DFT results

| crystal | symmetry | case | functional | remark | result | lab value |
|---|---|---|---|---|---|---|
| O3 Sr1 Ti1 | P4mm | - | MACE-MPA-0 (machine-learned potential) | - | formation enthalpy -3.30 eV/atom | O3 Sr1 Ti1 (Pm-3m): formation enthalpy = -1672.4 kJ/mol (298 K) |
| Sb4S3SeTe2 | - | sheet | HSE06@PBE | doubtful | E_vac − E_CBM 4.26 eV | - |
| Cd2 Se1 Te1 | R3m | - | vdW-DF2 | - | lowest Γ-point phonon frequency excluding acoustic modes (imaginary reported as negative) 27.13 cm⁻¹ | - |
| MoNbN2 | P4/mmm | on the lattice of HfNbN2 | RPBE | - | average DOS within approximately ±0.2 eV of the Fermi level 0.744 states/eV per atom; mean carrier speed at the Fermi energy 4.790 10⁵ m/s; highest spin moment of any atom 0.000 μB | - |